Simulation summary

Task: estimate the LAK + Boltzmann transport with a constant mean free path result for ordered Na<sub>0.5</sub>Li<sub>2.5</sub>Sn<sub>2</sub> (R3m, #160) (r2SCAN-optimized geometry) (remark: the same calculation in r2SCAN missed its lab check).
Answer: Hall carrier density at 295 K from the absolute value of the average Hall coefficient 0.617 ×10²² cm⁻³ and Hall mobility per nm of mean free path at 295 K 2.86 cm²/(V s)

Q: What does rev-vdW-DF2 with HSE06 band edges give for B on Te's site in rhombohedral Sb2Te3 (R-3m) (on the 6c site with 3 Sb neighbours at a mean 3.00 Å, with the pure elements as reservoirs) (remark: an unsure finite-size correction; not checked against measurements)?
A: The E<sub>form</sub> (E<sub>F</sub> at midgap) is 2.85 eV and the equilibrium charge state for a mid-gap Fermi level is -2 e.

Task: estimate the r2SCAN + one-dimensional multiphonon theory with HSE06 coupling result for In on Ga's site next to a vacancy of N in wurtzite GaN (P63mc) (net spin 0 μB at charge +1 and 1 μB at charge 0) (remark: one charge would lose its carrier to a band; other routes probably dominate; such values missed their lab check badly, and real capture can be far faster).
Answer: direct non-radiative multiphonon capture cross-section for electrons at 300 K, defect initially in charge state +1 1.2e-18 cm²

Q: What does HSE06 (relaxed in HSE06) give for hydrogen interstitial defect in amorphous In-Ga-Zn oxide of metal composition In:Ga:Zn = 1:1:2 (remark: a learned potential made the glass; not checked against measurements; the RPA puts such levels lower in energy; some of its traps are shallow in r2SCAN, and may ionise in a larger cell)?
A: The site-to-site variation (standard deviation) of the +1/-1 defect level is 0.23 eV and the standard deviation among sites of the charge-state transition level (+1/-1), after any energetically downhill hop in either charge state is 0.23 eV.

Task: estimate the ωB97X-D3(BJ) result for gaseous SnMeBr⁺ (doublet, cation of: bromo(methyl)tin).
Answer: Sn Hirshfeld charge 0.80 e, Hirshfeld charge of the methyl ligand 0.17 e, Br Hirshfeld charge 0.03 e, Hirshfeld ρ<sub>s</sub>(Sn) 0.51, Hirshfeld spin population on the methyl ligand 0.36 and Hirshfeld ρ<sub>s</sub>(Br) 0.14

Q: What does transition-state theory on ωB97M-V//r2SCAN+rVV10 give for the reaction O-H* + HfCpCl3 → O-HfCl3* + CpH (HfCpCl3 = trichloro(cyclopentadienyl)hafnium) on a-Ta<sub>2</sub>O<sub>5</sub> slab with 4.7 surface OH per nm² (10 Pa gas pressure, 1.27 nm² cell) (remark: r2SCAN+rVV10 missed its lab check on sticking probabilities; includes a surface proton's move; one patch of a glass that a learned potential made; other bonds change too; the slab has a lower form; with estimated vibrations)?
A: The lg(r<sub>net</sub> / s⁻¹) per site, competing pathways excluded, T = 150 °C is -4.8, the lg(r<sub>net</sub> / s⁻¹) per site, competing pathways excluded, T = 250 °C is -1.5, the lg(r<sub>net</sub> / s⁻¹) per site, competing pathways excluded, T = 350 °C is 0.7 and the lg(r<sub>net</sub> / s⁻¹) per site, competing pathways excluded, T = 450 °C is 1.1.

Task: estimate the HSE06-D3//r2SCAN+rVV10 result for HfBr<sub>4</sub> on the 2×1 reconstructed Si(100) surface terminated by one Cl per dimer atom (molecular adsorption, coverage 0.85 nm⁻²) (remark: not checked against measurements; at best metastable, as a reacted form is lower in r2SCAN+rVV10).
Answer: binding energy to the surface (negative if bound) -0.53 eV

Task: estimate the rev-vdW-DF2 result for the reaction SiH2N(C(CH3)(NCH3))(CH3)* → SiHN(C(CH3)(NCH3))(CH3)* + H* on Ni/Si-terminated NiSi(111) (remark: this method missed its lab check; the barrier may be too low, as DFT didn't follow the whole path).
Answer: E<sub>a</sub> from the adsorbed reactant 0.78 eV

Task: estimate the r2SCAN+rVV10 result for the reaction O-H* + HfCl4 → O-HfCl3* + HCl at a full inhibitor layer of benzenethiol (bound by PhSH + OH* → C6H5S* + H2O; 4.2 per nm²), less one molecule per cell, on a-HfO<sub>2</sub> slab with 6.7 surface OH per nm² (simulation cell cross-section 1.19 nm²) (remark: not checked against measurements; one patch of a glass that a learned potential made).
Answer: overall reaction energy, separated reactants to separated products 0.58 eV

Task: estimate the r2SCAN+rVV10 result for AlMe2Cl adsorbed on bare tetragonal SrTiO3(001), TiO2-ended (molecular adsorption, coverage 0.83 nm⁻²) (remark: not checked against measurements; partly dissociated, with a bond stretched by over 18%; the real surface's reconstruction is left out; at best metastable, as a reacted form is lower in r2SCAN+rVV10).
Answer: adsorption energy relative to ½ [AlMe2Cl]2 -2.13 eV

Task: estimate the PBEsol on r2SCAN geometries result for an Mo atom dissolved interstitially in amorphous Nb<sub>2</sub>O<sub>5</sub> (charge q = +2, E<sub>F</sub> − E<sub>VBM</sub> = E<sub>g</sub>/2, mean of the per-cell minimum-energy sites) (remark: not checked against measurements; a learned potential made the glass).
Answer: insertion energy relative to bulk Mo -1.47 eV and E<sub>sol</sub> (ref. free Mo atom) -8.59 eV

Task: estimate the r2SCAN+rVV10//rev-vdW-DF2 result for the surface reaction HCN(a) → CN(a) + H(a) on the Si termination of hexagonal MoSi<sub>2</sub>(10-11) (remark: the same calculation in rev-vdW-DF2 missed its lab check; the surface itself rearranges; no saddle, as the path falls straight to the products).
Answer: barrier along the proposed path, relative to the adsorbed reactant 1.33 eV and top of the proposed energy profile, with the gas-phase reactant as the zero of energy -0.96 eV

Q: What does rev-vdW-DF2 give for Sn substituting for Mo adjacent to V_S in free-standing monolayer 2H-MoS<sub>2</sub> (remark: such values missed their lab check)?
A: The (+/0) charge transition level above the VBM is 0.06 eV, the (+/0) charge transition level below the CBM is 1.67 eV, the position of the +1/0 defect transition level relative to E<sub>vac</sub> is -6.10 eV, the (0/−) charge transition level above the VBM is 0.96 eV, the (0/−) charge transition level below the CBM is 0.77 eV and the position of the 0/-1 defect transition level relative to E<sub>vac</sub> is -5.20 eV.

Q: What does r2SCAN give for a Ga atom (bonded to 5 O; 3.10 Å from the defect) at interstitial H (charge +1; as a hydroxyl; nearest metals Zn at 2.3 Å, Zn at 2.3 Å, Zn at 2.5 Å, In at 2.6 Å and Ga at 2.9 Å) in non-crystalline InGaZnO<sub>4</sub> (remark: not checked against measurements; a learned potential made the glass; without the cell's charged background, about 0.2 eV higher per unit of positive charge; with the core hole its sign may differ)?
A: The initial-state Ga 1s core-level binding energy shift relative to the Ga average in the defect-free film is 0.41 eV and the initial-state gallium 1s core-electron binding energy minus that of the same atom without the defect is 0.08 eV.

Task: estimate the r2SCAN+rVV10 on rescaled r2SCAN geometries result for V<sub>Sc</sub><sup>0</sup> in ScAl (Pm-3m, #221) (Sc chemical potential set to that of the pure element) (remark: not checked against measurements).
Answer: formation energy E<sub>f</sub> 1.33 eV

Q: What does transition-state theory on r2SCAN+rVV10 give for the reaction O-H* + Si(nBu)(OH)3 → O-Si(nBu)(OH)2* + H2O (Si(nBu)(OH)3 = butyltrihydroxysilane) on a-Al<sub>2</sub>O<sub>3</sub> slab with 7.2 surface OH per nm² (10 Pa gas pressure, 1.11 nm² cell) (remark: this method missed its lab check on sticking probabilities; a lower path may exist; one patch of a glass that a learned potential made; the saddle covers only part of the step; the slab has a lower form; with estimated vibrations)?
A: The lg(A/s⁻¹) for the forward reaction of the adsorbed reactant, T = 250 °C is 12.3 and the decadic logarithm of the rate coefficient in s⁻¹ for reaction out of the adsorbed state at 250 °C is 1.6.